Task: estimate the r2SCAN result for an In atom (bonded to 5 O; to 6 O without the defect; 2.46 Å from the defect) at interstitial H (charge +1; as a hydroxyl; nearest metals Zn at 2.4 Å, In at 2.5 Å, Zn at 2.8 Å, Zn at 2.9 Å and Ga at 3.2 Å) in amorphous InGaZnO4 of low density (4.75 g/cm³) (remark: not checked against measurements; a learned potential made the glass; includes a lasting rearrangement of the glass; without the cell's charged background, about 0.2 eV higher per unit of positive charge; with the core hole its sign may differ).
Answer: initial-state In 1s binding-energy shift (relative to its element's mean in the defect-free film) 0.30 eV and initial-state In 1s binding-energy shift (relative to the same atom without the defect) 0.02 eV

Task: estimate the r2SCAN result for an In atom (bonded to 7 O; 3.45 Å from the defect) at an O vacancy holding two H (charge +2; as one H on metal and a hydroxyl; the missing O was bonded to 4 In; nearest metals In at 2.1 Å, In at 2.5 Å, In at 2.8 Å, In at 2.9 Å and In at 3.5 Å) in non-crystalline In₂O₃ (remark: not checked against measurements; a learned potential made the glass; without the cell's charged background, about 0.2 eV higher per unit of positive charge; with the core hole its sign may differ).
Answer: initial-state In 1s binding-energy shift (relative to its element's mean in the defect-free film) 0.19 eV and initial-state In 1s binding-energy shift (relative to the same atom without the defect) -0.02 eV

Task: estimate the r2SCAN result for an In atom (bonded to 6 O; 2.65 Å from the defect) at an O vacancy holding two H (charge +2; as one H on metal and a hydroxyl; the missing O was bonded to 4 In; nearest metals In at 2.1 Å, In at 2.2 Å, In at 2.3 Å, In at 2.3 Å and In at 3.4 Å) in amorphous In-Ga-Zn-O (In:Ga:Zn = 10:1:1) (remark: not checked against measurements; a learned potential made the glass; without the cell's charged background, about 0.2 eV higher per unit of positive charge; with the core hole its sign may differ).
Answer: initial-state In 1s binding-energy shift (relative to its element's mean in the defect-free film) -0.13 eV and initial-state In 1s binding-energy shift (relative to the same atom without the defect) 0.42 eV